{"compound": "Na2GeN2", "space_group": "I4/mmm, tetragonal", "system": "-1.5% biaxial strain in the (100) plane", "method": "HSE06 hybrid DFT", "unit cell dimension c [Å]": 12.31, "density ρ [g/cc]": 3.016, "⟨d_NN⟩ [Å]": 1.951, "distance from germanium to the closest atom in its first coordination shell [Å]": 1.678, "longest center-to-vertex distance in the Ge coordination polyhedron [Å]": 1.678, "(100) out-of-plane strain [%]": 0.696}
{"compound": "Rb4TeSe", "space_group": "P4/mmm", "method": "DFT-LDA", "bulk modulus B [GPa]": 16}
{"compound": "Ca6NiPd2In3", "space_group": "Cmmm", "method": "DFT (PBEsol)", "bulk modulus B [GPa]": 47}
{"compound": "Sc3SbSe2Te4", "space_group": "R3m, rhombohedral", "method": "SevenNet-l3i5+D3(BJ) (machine-learned potential)", "Voigt–Reuss–Hill shear modulus [GPa]": 18.70, "polycrystalline Young's modulus (Hill) [GPa]": 48.34, "second-order elastic constant C11 [GPa]": 70.55, "second-order elastic constant C12 [GPa]": 24.33, "second-order elastic constant C13 [GPa]": 26.24, "second-order elastic constant C33 [GPa]": 56.12}